{"formula": "Y5RuAu4", "sg": "P4/mmm", "xc": "DFT-r2SCAN", "DOS at the Fermi level [per eV per atom]": 0.57}
{"formula": "Pt5Ag2ZnB2", "sg": "P4/mbm", "xc": "DFT-r2SCAN", "DOS at the Fermi level [per eV per atom]": 0.27}
{"formula": "AuGd2", "sg": "Pnma", "xc": "DFT-r2SCAN", "DOS at the Fermi level [per eV per atom]": 0.74}
{"formula": "Sn4Ir4La3", "sg": "I-43m", "xc": "DFT-r2SCAN", "DOS at the Fermi level [per eV per atom]": 0.16}
{"formula": "PdLaBa2O6", "sg": "Fm-3m", "xc": "DFT-r2SCAN", "DOS at the Fermi level [per eV per atom]": 0.55}
{"formula": "In2PtSc3", "sg": "Cmmm", "xc": "DFT-r2SCAN", "DOS at the Fermi level [per eV per atom]": 0.62}
{"formula": "In3Zr5Mg", "sg": "P63/mcm", "xc": "DFT-r2SCAN", "DOS at the Fermi level [per eV per atom]": 0.74}
{"formula": "Mg2LaCa2", "sg": "Cmcm", "xc": "DFT-r2SCAN", "DOS at the Fermi level [per eV per atom]": 0.78}
{"formula": "HfPa2Na2Se6", "sg": "C2/m", "xc": "r²SCAN+rVV10", "DOS at the Fermi level [per eV per atom]": 0.59}
{"formula": "WNb14Sb", "sg": "Cmmm", "xc": "DFT-r2SCAN", "DOS at the Fermi level [per eV per atom]": 1.00}
{"formula": "Nb2Ni3Ga", "sg": "P63/mmc", "xc": "DFT-r2SCAN", "DOS at the Fermi level [per eV per atom]": 0.90}
{"formula": "AmRbS4", "sg": "P4/nbm", "xc": "r²SCAN+rVV10", "DOS at the Fermi level [per eV per atom]": 0.46}